Computed values

Crystal; Case; Method; Remark; Result
Cl-terminated Si(100)-(2×1) (one Cl per dimer atom); "surface Cl atom (bonded to Si, and to C of the adsorbate; 0.1 Å above the adsorbate-free surface's top heavy atom) beside intact adsorbed CH2, adsorption density 0.85 nm⁻²"; HSE06 ΔSCF on r2SCAN+rVV10 geometries; at best metastable, as a reacted form is lower; binding energy E_b of the chlorine 2p3/2 level with respect to the vacuum level of the surface without adsorbates (calibrated to one measured line) 206.26 eV
clean β-Si3N4(0001) slab; "Cl atom (in Cl2HSi; bonded to Si, and to Si of the surface) of reacted SiHCl3 (split into Cl2HSi (on N and Si) and Cl (on Si)), adsorption density 0.67 nm⁻²"; r2SCAN ΔSCF on r2SCAN+rVV10 geometries; "its lab check passed, but had no case like this; the surface is metastable, as it has a lower form; other products may be lower"; binding energy E_b of the chlorine 2p3/2 level with respect to the vacuum level of the surface without adsorbates (calibrated to one measured line) 206.51 eV
HfO2 (amorphous, 6.7 surface F per nm²); "Cl atom (bonded to Ta, and to Hf of the surface; one of 2 alike) of intact adsorbed TaCl5, adsorption density 0.84 nm⁻²"; r2SCAN ΔSCF on r2SCAN+rVV10 geometries; "its lab check passed, but had no case like this; one small patch, and a learned potential made the glass; the surface is metastable, as it has a lower form"; binding energy E_b of the chlorine 2p3/2 level with respect to the vacuum level of the surface without adsorbates (calibrated to one measured line) 205.33 eV
bare diamond(100), with symmetric dimers (2×1); Cl atom (bonded to Mo, and to C of the surface) of intact adsorbed MoO2Cl2, coverage 0.99 per nm²; HSE06 ΔSCF on r2SCAN+rVV10 geometries; "its lab check passed, but had no case like this; partly dissociated, with a bond stretched by over 18%"; binding energy E_b of the chlorine 2p3/2 level with respect to the vacuum level of the surface without adsorbates (calibrated to one measured line) 205.65 eV
bare Ag(111); "Cl atom (in Cl4Mo; bonded to Mo, and to Ag of the surface; one of 3 alike) of the adsorbed product of the step MoCl5 → MoCl4* + Cl*, coverage 0.87 per nm²"; PBEsol ΔSCF on r2SCAN+rVV10 geometries; "its lab check passed, but had no case like this; may be in another magnetic state; the product may have lower forms"; Cl 2p3/2 binding energy (referenced to the Fermi level, calibrated to one measured line) 197.32 eV
clean GaN(10-10); Cl atom (bonded to Ta) of intact adsorbed TaCl5, adsorption density 1.01 nm⁻²; PBEsol ΔSCF on r2SCAN+rVV10 geometries; "its lab check passed, but had no case like this; partly dissociated, with a bond stretched by over 18%"; binding energy E_b of the chlorine 2p3/2 level with respect to the vacuum level of the surface without adsorbates (calibrated to one measured line) 203.40 eV
Cu(110) (clean surface); Cl atom (bonded to 2 Cu of the surface) of the adsorbed product of the step MoO2Cl2 → MoO2Cl* + Cl*, adsorption density 0.93 nm⁻²; r2SCAN ΔSCF on r2SCAN+rVV10 geometries; "its lab check passed, but had no case like this; not fully relaxed in its magnetic state; the product may have lower forms"; Cl 2p3/2 binding energy (referenced to the Fermi level, calibrated to one measured line) 198.05 eV
clean m-ZrO2(-111); "Cl atom (in Cl3Si; bonded to Si) of the adsorbed product of the step SiCl3* → SiCl2* + Cl* (earlier: Si2Cl6 dissociates at its bond to SiCl3; SiCl3 = trichlorosilyl), adsorption density 0.75 nm⁻²"; HSE06 ΔSCF on r2SCAN+rVV10 geometries; "its lab check passed, but had no case like this; the product may have lower forms"; binding energy E_b of the chlorine 2p3/2 level with respect to the vacuum level of the surface without adsorbates (calibrated to one measured line) 203.81 eV
4H-SiC slab with a bare (11-20) face; "Cl atom (bonded to Hf; Cl-Hf 2.32 Å) of intact adsorbed HfCl4, adsorption density 0.93 nm⁻²"; HSE06 ΔSCF on r2SCAN+rVV10 geometries; its lab check passed, but had no case like this; binding energy E_b of the chlorine 2p3/2 level with respect to the vacuum level of the surface without adsorbates (calibrated to one measured line) 204.80 eV
Ta(110) (clean surface); "Cl atom (bonded to 3 Ta of the surface; one of 2 alike) of reacted Cl2 (split into 2 × Cl (on Ta)), adsorption density 0.81 nm⁻²"; PBEsol ΔSCF on r2SCAN+rVV10 geometries; other products may be lower; Cl 2p3/2 binding energy (referenced to the Fermi level, calibrated to one measured line) 199.75 eV
H-capped Ge(111) with H bonded 1:1 to the top-layer Ge atoms; "Cl atom (in ClMoO2; bonded to Mo) of the adsorbed product of the step Ge-H* + MoO2Cl2 → Ge-MoO2Cl* + HCl, adsorption density 0.80 nm⁻²"; PBEsol ΔSCF on r2SCAN+rVV10 geometries; "its lab check passed, but had no case like this; the product may have lower forms; less sure, as electrons probably drifted into a level that the hole pulls down"; binding energy E_b of the chlorine 2p3/2 level with respect to the vacuum level of the surface without adsorbates (calibrated to one measured line) 203.99 eV
Co(0001) (clean surface); "Cl atom (in Cl3OW; bonded to W, and to Co of the surface) of reacted WOCl4 (split into Cl3OW (on Co) and Cl (on Co)), adsorption density 1.19 nm⁻²"; RPBE ΔSCF on r2SCAN+rVV10 geometries; "its lab check passed, but had no case like this; other products may be lower"; Cl 2p3/2 binding energy (referenced to the Fermi level, calibrated to one measured line) 198.87 eV
θ-TaN(0001), with a full layer of NH in the places of the next N; "Cl atom (in Cl3Ta; bonded to Ta; accepting an H bond from N; Cl-Ta 2.51 Å) of the adsorbed product of the step N-TaCl4* + H → N-TaCl3* + HCl (earlier: TaCl5 binds at N-H and loses Cl as HCl), adsorption density 1.12 nm⁻²"; RPBE ΔSCF on r2SCAN+rVV10 geometries; "its lab check passed, but had no case like this; an idealized termination; the program warned about the relaxation's electronic state; the slab is probably too thin, so it may be 0.4 eV off; the product may have lower forms"; Cl 2p3/2 binding energy (referenced to the Fermi level, calibrated to one measured line) 197.48 eV
clean TiN(100); "Cl atom (bonded to Ti of the surface; one of 2 alike) of reacted WCl6 (split into Cl4W (on N and Ti) and 2 × Cl (on Ti)), adsorption density 0.86 nm⁻²"; RPBE ΔSCF on r2SCAN+rVV10 geometries; "its lab check passed, but had no case like this; other products may be lower"; Cl 2p3/2 binding energy (referenced to the Fermi level, calibrated to one measured line) 197.82 eV
Ir(111) (clean surface); Cl atom (bonded to 3 Ir of the surface) of the adsorbed product of the step WCl5 → WCl4* + Cl*, adsorption density 0.98 nm⁻²; RPBE ΔSCF on r2SCAN+rVV10 geometries; "its lab check passed, but had no case like this; the product may have lower forms"; Cl 2p3/2 binding energy (referenced to the Fermi level, calibrated to one measured line) 198.73 eV
clean anatase-TiO2(101) slab; "Cl atom (in Cl3Si; bonded to Si) of reacted SiCl4 (split into Cl3Si (on O and Ti) and Cl (on Ti)), adsorption density 0.86 nm⁻²"; r2SCAN ΔSCF on r2SCAN+rVV10 geometries; "its lab check passed, but had no case like this; other products may be lower"; binding energy E_b of the chlorine 2p3/2 level with respect to the vacuum level of the surface without adsorbates (calibrated to one measured line) 205.51 eV
(101) surface of α-cristobalite SiO2 with a single-silanol density of 4.9 nm⁻²; "Cl atom (in Cl2Sb; bonded to Sb; one of 2 alike) of the adsorbed product of the step O-H* + SbCl3 → O-SbCl2* + HCl, adsorption density 0.61 nm⁻²"; PBEsol ΔSCF on r2SCAN+rVV10 geometries; "its lab check passed, but had no case like this; the product may have lower forms; less sure, as electrons probably drifted into a level that the hole pulls down"; binding energy E_b of the chlorine 2p3/2 level with respect to the vacuum level of the surface without adsorbates (calibrated to one measured line) 204.60 eV
clean C54 TiSi2(001) surface; "Cl atom (in Cl2Sn; bonded to Sn, and to Ti of the surface; one of 2 alike) of reacted SnCl4 (split into Cl2Sn (on Si and Ti) and 2 × Cl (on Ti)), adsorption density 0.64 nm⁻²"; RPBE ΔSCF on r2SCAN+rVV10 geometries; "its lab check passed, but had no case like this; the thin slab distorts; the surface is metastable, as it has a lower form; other products may be lower"; Cl 2p3/2 binding energy (referenced to the Fermi level, calibrated to one measured line) 198.46 eV
W(110) (clean surface); Cl atom (bonded to Ta) of intact adsorbed TaCl5, adsorption density 0.88 nm⁻²; RPBE ΔSCF on r2SCAN+rVV10 geometries; "its lab check passed, but had no case like this; partly dissociated, with a bond stretched by over 18%; at best metastable, as a reacted form is lower; a charge-transfer final state, so the main line may lie higher"; Cl 2p3/2 binding energy (referenced to the Fermi level, calibrated to one measured line) 198.34 eV
Ru(0001), with a quarter layer of O in hcp hollows (2×2); "Cl atom (bonded to Al, and to Ru of the surface; one of 2 alike) of intact adsorbed AlMeCl2, coverage 0.99 per nm²"; r2SCAN ΔSCF on r2SCAN+rVV10 geometries; its lab check passed, but had no case like this; Cl 2p3/2 binding energy (referenced to the Fermi level, calibrated to one measured line) 198.83 eV
CoSi2(111) (bare, Si-Co-Si termination); Cl atom (bonded to Si of the surface) of reacted WCl6 (split into Cl5W (on Co and Si) and Cl (on Si)), adsorption density 0.91 nm⁻²; RPBE ΔSCF on r2SCAN+rVV10 geometries; "its lab check passed, but had no case like this; other products may be lower"; Cl 2p3/2 binding energy (referenced to the Fermi level, calibrated to one measured line) 198.31 eV
(0001) face of hexagonal-phase La2O3 after hydroxylation, with OH at an areal density of 10.0 nm⁻²; "Cl atom (in AlCl; bonded to Al) of the adsorbed product of the step O-H* + O-AlMeCl* → (O)2AlCl* + CH4 (earlier: AlMe2Cl monomer binds at O-H and loses Me as CH4), adsorption density 0.83 nm⁻²"; HSE06 ΔSCF on r2SCAN+rVV10 geometries; "its lab check passed, but had no case like this; one of several forms of this termination; the surface is metastable, as it has a lower form; the product may have lower forms; a little less sure, as it converged slowly"; binding energy E_b of the chlorine 2p3/2 level with respect to the vacuum level of the surface without adsorbates (calibrated to one measured line) 202.56 eV
fluorinated wurtzite ZnO(10-10) with 11.9 F per nm²; Cl atom (bonded to 2 Zn of the surface) of reacted SiHCl3 (split into Cl2HSi (on O) and Cl (on Zn)), adsorption density 0.75 nm⁻²; PBEsol ΔSCF on r2SCAN+rVV10 geometries; "its lab check passed, but had no case like this; the surface is metastable, as it has a lower form; other products may be lower"; binding energy E_b of the chlorine 2p3/2 level with respect to the vacuum level of the surface without adsorbates (calibrated to one measured line) 205.57 eV
clean GaAs(110); "Cl atom (bonded to B; Cl-B 1.80 Å) of intact adsorbed BCl3, adsorption density 0.74 nm⁻²"; r2SCAN ΔSCF on r2SCAN+rVV10 geometries; its lab check passed, but had no case like this; binding energy E_b of the chlorine 2p3/2 level with respect to the vacuum level of the surface without adsorbates (calibrated to one measured line) 204.13 eV
Pt(111) (clean surface); "Cl atom (bonded to 3 Pt of the surface; one of 2 alike) of the adsorbed product of the step WCl4* → WCl3* + Cl* (earlier: WCl5 dissociates at its bond to Cl), adsorption density 0.94 nm⁻²"; RPBE ΔSCF on r2SCAN+rVV10 geometries; "its lab check passed, but had no case like this; the program warned about the relaxation's electronic state; the product may have lower forms"; Cl 2p3/2 binding energy (referenced to the Fermi level, calibrated to one measured line) 198.40 eV
clean β-Ga2O3(010) slab; "Cl atom (in Cl2HSi; bonded to Si, and to Ga of the surface) of reacted SiHCl3 (split into Cl2HSi (on Ga and O) and Cl (on Ga)), adsorption density 0.73 nm⁻²"; r2SCAN ΔSCF on r2SCAN+rVV10 geometries; "its lab check passed, but had no case like this; the surface is metastable, as it has a lower form; other products may be lower"; binding energy E_b of the chlorine 2p3/2 level with respect to the vacuum level of the surface without adsorbates (calibrated to one measured line) 206.65 eV
hydroxylated α-Al2O3(0001) surface with 5.1 terminal and 5.1 bridging OH groups per nm²; "Cl atom (bonded to Hf; one of 2 alike) of intact adsorbed HfCl4, adsorption density 0.73 nm⁻²"; PBEsol ΔSCF on r2SCAN+rVV10 geometries; "its lab check passed, but had no case like this; a bond of the surface opens"; binding energy E_b of the chlorine 2p3/2 level with respect to the vacuum level of the surface without adsorbates (calibrated to one measured line) 204.56 eV
clean AlN(10-10); "Cl atom (in Cl4Si2; bonded to Si, and to Al of the surface; one of 2 alike) of reacted Si2Cl6 (split into Cl4Si2 (on Al and N) and 2 × Cl (on Al)), adsorption density 1.08 nm⁻²"; HSE06 ΔSCF on r2SCAN+rVV10 geometries; "its lab check passed, but had no case like this; other products may be lower"; binding energy E_b of the chlorine 2p3/2 level with respect to the vacuum level of the surface without adsorbates (calibrated to one measured line) 205.47 eV
bare In0.5Ga0.5As(110); Cl atom (bonded to Mo, and to In of the surface) of intact adsorbed MoO2Cl2, coverage 0.69 per nm²; PBEsol ΔSCF on r2SCAN+rVV10 geometries; "its lab check passed, but had no case like this; the alloy is an ordered stand-in"; binding energy E_b of the chlorine 2p3/2 level with respect to the vacuum level of the surface without adsorbates (calibrated to one measured line) 203.63 eV
bare Si0.5Ge0.5(100), with buckled dimers (p(2×2)); Cl atom (bonded to Si of the surface) of reacted SiH2Cl2 (split into ClH2Si (on Ge) and Cl (on Si)), coverage 0.82 per nm²; PBEsol ΔSCF on r2SCAN+rVV10 geometries; "its lab check passed, but had no case like this; one random arrangement of the alloy; other products may be lower"; binding energy E_b of the chlorine 2p3/2 level with respect to the vacuum level of the surface without adsorbates (calibrated to one measured line) 203.87 eV
clean InP(110); Cl atom (bonded to In of the surface) of reacted SiCl4 (split into Cl3Si (on P) and Cl (on In)), adsorption density 0.68 nm⁻²; HSE06 ΔSCF on r2SCAN+rVV10 geometries; "its lab check passed, but had no case like this; other products may be lower"; binding energy E_b of the chlorine 2p3/2 level with respect to the vacuum level of the surface without adsorbates (calibrated to one measured line) 202.50 eV